Calculated properties

VBiO3 in #221, lattice parameters set to AlBiO3 values by LDA (VWN) -> total magnetic moment per atom 0.0 μ_B/atom
YSc3In2N6 in #38, biaxial ε_∥ = -1.2%, (001) plane by r2SCAN (remark: doubtful: two programs disagree under PBEsol) -> harmonic mean of the directional hole effective masses 0.668 m_e
ordered Si0.375Ge0.625 in #215 by B3LYP -> theoretical band gap 1.4 eV
H8Co3P2O12 in #14 by TPSSh -> maximum local spin moment 2.711 Bohr magnetons